Calculations on K2S2 (P63/mmc) with HSEsol yield a mean atomic volume of 29 Å^3/atom.
Calculations on monoclinic P15Ti8 (Pm, no. 6) with r2SCAN yield a net magnetization of 0.0 Bohr magnetons per atom.
With r2SCAN+rVV10, we obtain for Rb2Te (P-3m1) a net magnetization of 0.0 Bohr magnetons per atom.
Calculations on hexagonal Al2C3Si (P6_3mc, no. 186) with PBE yield a net magnetization of 0.0 Bohr magnetons per atom.
Calculations on cubic BHS (P2_13, no. 198) with HSE06 yield a calculated energy band gap of 4.7 eV.
Calculations on hexagonal CePtSi (P-6m2, no. 187) with r2SCAN yield a net magnetization of 0.0 Bohr magnetons per atom.
Calculations on monoclinic Na2O4Zn3 (C2/m, no. 12) with r2SCAN yield a calculated energy band gap of 1.4 eV.
With r2SCAN, we obtain for tetragonal PaPtSi (I4_1md, no. 109) (remark: the magnetic order is undecided) a max. atomic moment of 0.24 μ_B, a magnetic polarization J of 0.07 T, a modulus of the electron spin polarization P(EF) of 21 % and an E(lowest non-FM order) − E(FM) of 2 meV per magnetic atom.
With r2SCAN, we obtain for orthorhombic Ba2InLaSe5 (Cmc2_1, no. 36) a mean atomic volume of 32 Å^3/atom.
With r2SCAN, we obtain for monoclinic Na5O8SV (P2_1, no. 4) a D_calc of 2.46 g/cm^3, an E_compound − E_competing phases of 35 meV atom⁻¹ and a cohesive energy of 4.52 eV/atom.
With r2SCAN, we obtain for cubic Ca2H6LiRe (Fm-3m, no. 225) an enthalpy of formation of -0.6 eV/atom.
With r2SCAN, we obtain for tetragonal CsIn2Te4Tl (I422, no. 97) a net magnetization of 0.0 Bohr magnetons per atom.